DFT results

Q: What does ωB97M-V//ωB97X-D3(BJ) give for gaseous RuMe(CO) (name: carbonyl(methyl)ruthenium) (remark: not checked against measurements; unsure, as CCSD(T) disagrees)?
A: The vertical electron affinity is 0.74 eV.

Q: What does B2GP-PLYP-D3(BJ)//ωB97X-D3(BJ) give for gaseous AlFI2 (name: fluorodiiodoaluminium) (remark: not checked against measurements)?
A: The vertical electron affinity is 0.26 eV, the adiabatic electron affinity (EA_a) is 1.49 eV and the vertical detachment energy (VDE) of the anion is 2.53 eV.

Task: estimate the B2GP-PLYP-D3(BJ)//ωB97X-D3(BJ) result for gaseous MoCl(PMe3) (name: chloro(trimethylphosphine)molybdenum) (remark: not checked against measurements; spin-contaminated; an electronic state is unsure).
Answer: vertical electron affinity 0.12 eV, adiabatic electron affinity (EA_a) 0.16 eV and vertical detachment energy (VDE) of the anion 0.21 eV

Task: estimate the CCSD(T)//ωB97X-D3(BJ) result for gaseous AlHI2 (name: hydridodiiodoaluminium) (remark: not checked against measurements).
Answer: vertical electron affinity 0.33 eV, adiabatic electron affinity (EA_a) 1.34 eV and vertical detachment energy (VDE) of the anion 2.24 eV

Q: What does r²SCAN-D4//ωB97X-D3(BJ) give for gaseous Ni(OAc) (name: (acetato)nickel) (remark: not checked against measurements; the double hybrid and the other functionals disagree)?
A: The vertical electron affinity is 0.98 eV.

Q: What does CCSD(T)//ωB97X-D3(BJ) give for gaseous RuO3 (name: ruthenium trioxide) (remark: not checked against measurements)?
A: The vertical electron affinity is 2.33 eV, the adiabatic electron affinity (EA_a) is 2.80 eV and the vertical detachment energy (VDE) of the anion is 2.73 eV.

Task: estimate the B2GP-PLYP-D3(BJ)//ωB97X-D3(BJ) result for gaseous AlFBr2 (name: dibromofluoroaluminium) (remark: not checked against measurements).
Answer: vertical electron affinity 0.22 eV, adiabatic electron affinity (EA_a) 1.34 eV and vertical detachment energy (VDE) of the anion 2.56 eV

Task: estimate the B2GP-PLYP-D3(BJ)//ωB97X-D3(BJ) result for gaseous RuO2Br2 (name: dibromodioxoruthenium) (remark: not checked against measurements).
Answer: vertical electron affinity 2.39 eV, adiabatic electron affinity (EA_a) 2.89 eV and vertical detachment energy (VDE) of the anion 2.81 eV

Task: estimate the B2GP-PLYP-D3(BJ)//ωB97X-D3(BJ) result for gaseous V(OMe)2 (name: dimethoxovanadium) (remark: not checked against measurements; spin-contaminated).
Answer: vertical electron affinity 0.05 eV, adiabatic electron affinity (EA_a) 0.09 eV and vertical detachment energy (VDE) of the anion 0.10 eV

Task: estimate the ωB97M-V//ωB97X-D3(BJ) result for gaseous Mo(acac)2 (name: bis(acetylacetonato)molybdenum) (remark: not checked against measurements; spin-contaminated).
Answer: vertical electron affinity 0.10 eV

Task: estimate the PBE0-D3(BJ)//ωB97X-D3(BJ) result for gaseous RuCpMe (name: (cyclopentadienyl)(methyl)ruthenium) (remark: not checked against measurements; an electronic state is unsure).
Answer: vertical electron affinity 0.20 eV

Task: estimate the ωB97M-V//ωB97X-D3(BJ) result for gaseous SnH2I2 (name: dihydridodiiodotin) (remark: not checked against measurements; probably a little low, as the bonds to iodine come out too short).
Answer: vertical electron affinity 0.34 eV and vertical detachment energy (VDE) of the anion 2.88 eV

Task: estimate the PBE0-D3(BJ)//ωB97X-D3(BJ) result for gaseous TeI2 (name: tellurium diiodide) (remark: not checked against measurements; probably a little low, as the bonds to iodine come out too short).
Answer: vertical electron affinity 1.38 eV and vertical detachment energy (VDE) of the anion 3.29 eV

Task: estimate the CCSD(T)//ωB97X-D3(BJ) result for gaseous Ni(CO)2 (name: dicarbonylnickel) (remark: not checked against measurements; spin-contaminated).
Answer: vertical electron affinity 0.22 eV, adiabatic electron affinity (EA_a) 0.38 eV and vertical detachment energy (VDE) of the anion 0.47 eV

Task: estimate the B2GP-PLYP-D3(BJ)//ωB97X-D3(BJ) result for gaseous GeFI2 (name: fluorodiiodogermyl radical) (remark: not checked against measurements; probably a little low, as the bonds to iodine come out too short).
Answer: vertical electron affinity 2.91 eV and vertical detachment energy (VDE) of the anion 4.00 eV

Q: What does r²SCAN-D4//ωB97X-D3(BJ) give for gaseous AlBr2I (name: dibromoiodoaluminium) (remark: not checked against measurements)?
A: The vertical electron affinity is 0.37 eV, the adiabatic electron affinity (EA_a) is 1.74 eV and the vertical detachment energy (VDE) of the anion is 2.75 eV.

Q: What does CCSD(T)//ωB97X-D3(BJ) give for gaseous H2CS (name: thioformaldehyde) (remark: not checked against measurements)?
A: The vertical electron affinity is 0.18 eV, the adiabatic electron affinity (EA_a) is 0.46 eV and the vertical detachment energy (VDE) of the anion is 0.53 eV.

Q: What does B2GP-PLYP-D3(BJ)//ωB97X-D3(BJ) give for gaseous BaI2 (name: barium diiodide) (remark: not checked against measurements; probably a little low, as the bonds to iodine come out too short)?
A: The vertical electron affinity is 1.03 eV and the vertical detachment energy (VDE) of the anion is 1.14 eV.

Q: What does ωB97M-V//ωB97X-D3(BJ) give for gaseous TiClBr2 (name: dibromochlorotitanium) (remark: not checked against measurements)?
A: The vertical electron affinity is 1.91 eV, the adiabatic electron affinity (EA_a) is 2.37 eV and the vertical detachment energy (VDE) of the anion is 2.79 eV.

Q: What does ωB97M-V//ωB97X-D3(BJ) give for gaseous W(CO)(N2) (name: carbonyl(dinitrogen)tungsten) (remark: not checked against measurements; a ground state's spin is unsure; spin-contaminated; lacks the spin-orbit correction; not a one-electron transition, so may not be a spectrum's first strong band)?
A: The vertical electron affinity is 1.08 eV.

Q: What does B2GP-PLYP-D3(BJ)//ωB97X-D3(BJ) give for gaseous Ir(Me-amd) (name: (N,N'-dimethylacetamidinato)iridium) (remark: not checked against measurements; spin-contaminated)?
A: The vertical electron affinity is 0.19 eV, the adiabatic electron affinity EA_ad (anion undergoes rearrangement) is 0.63 eV and the VDE of the rearranged anion is 1.35 eV.

Q: What does B2GP-PLYP-D3(BJ)//ωB97X-D3(BJ) give for gaseous AlI3 (name: aluminium triiodide) (remark: not checked against measurements)?
A: The vertical electron affinity is 0.24 eV, the adiabatic electron affinity (EA_a) is 1.70 eV and the vertical detachment energy (VDE) of the anion is 2.60 eV.

Q: What does ωB97M-V//ωB97X-D3(BJ) give for gaseous Fe(CO)3(SMe2) (name: tricarbonyl(dimethyl sulfide)iron) (remark: not checked against measurements; a ground state's spin is unsure; spin-contaminated)?
A: The vertical electron affinity is 0.54 eV.

Q: What does B2GP-PLYP-D3(BJ)//ωB97X-D3(BJ) give for gaseous ScF (name: scandium monofluoride) (remark: not checked against measurements)?
A: The vertical electron affinity is 0.68 eV, the adiabatic electron affinity (EA_a) is 0.77 eV and the vertical detachment energy (VDE) of the anion is 0.90 eV.